DFT results

Within DFT-r2SCAN, a freestanding sheet of ordered Al0.5In0.5Te0.5Se0.5 is found to have a mean distance to the nearest neighbour of 2.568 Å, a height between the outermost atoms of 5.501 Å, a lattice constant a of 4.031 Å, a lattice constant b of 21.01 Å, a mean distance from In to its 4 nearest neighbours of 2.751 Å and a mean distance from Al to its 4 nearest neighbours of 2.580 Å. Within DFT-PBEsol, the neutral indium vacancy (site 1 of 2) in ordered InGa0.5Al0.5O3 in R3 (cell size N_atoms = 40) is found to have a mean outward shift of the defect site's first shell of neighbours of 0.135 Å and a largest shift of a host atom of 0.210 Å. Within AM05, As substituting for Sn in Cu2SnBi in P-6m2 (1 in 8) (remark: doubtful: it includes the strain energy of another functional's geometry) is found to have a substitution energy of 0.2 eV. Within DFT-PBEsol, Na4ZnCdS4 in I222 is found to have a mean electron mass of 0.24 m_e. Phosphorus substituting for oxygen in rock-salt magnesium oxide (1 in every 16 substituted) was studied in DFT-PBEsol, where its lattice constant a equals 4.308 Å, its mean distance from the doped site to its 6 nearest neighbours equals 2.335 Å and its change in volume per atom equals 7.143 %. Within DFT-r2SCAN, a neutral Mg vacancy in perovskite KMgF3 in Pm-3m (40-atom cell) is found to have a mean outward shift of the defect site's first shell of neighbours of 0.078 Å and a largest shift of a host atom of 0.091 Å. Within DFT-PBEsol, the (110) surface of MnRh in Pm-3m (12.7 Å film) is found to have a work function of 4.6 eV. Within MACE-MPA-0+D3(BJ) (machine-learned potential), MgZn5O6 in P31m (remark: without LO-TO splitting) is found to have a top optical phonon of 525 cm-1. Within DFT-r2SCAN, the (010) surface of RhCo in Amm2 (3.7 Å film) is found to have a spin polarisation near the Fermi level of -58.42 % and a largest spin moment on one atom of 2.171 μB. Pt3PdGe2Si2 in Pm was studied in PET-MAD-S 1.6 (machine-learned potential), where its shear modulus (Hill average) equals 56.39 GPa and its Young's modulus (Hill average) equals 150.1 GPa. wurtzite AlAs in P63mc was studied in DFT-PBEsol, where its highest zone-centre vibration of the computed cell equals 357.1 cm⁻¹. Sc2BiAlO6 in R-3 was studied in AM05, where its hole mass (harmonic mean over directions) equals 2.378 m_e. an ε-tantalum nitride(10-10) slab in P-62m (slab thickness = 7.5 Å) was studied in DFT-PBE, where its work function equals 3.9 eV. Experimentally, TaN (phase not stated) has a work function of 4.3 eV (film, approximate, gate metal). a Heusler TiFe2Sn(110) slab (slab thickness = 6.3 Å) was studied in DFT-PBEsol, where its work function equals 4.5 eV. Within DFT-PBE, Se substituting for Br in Mg2VBr6 in P-31m (16.7% Se) is found to have a net spin moment of the cell of 2 μB and a largest spin moment on one atom of 2.043 μB. Within PBE+D3(BJ), the neutral nitrogen vacancy (site 3 of 3) in AlB5N6 in P31m (cell size N_atoms = 36) (remark: doubtful: the moment doesn't fit the electron count, so bands are partly filled on this k-mesh) is found to have a net spin moment of the cell of 0.804 μB and a largest spin moment on one atom of 0.102 μB.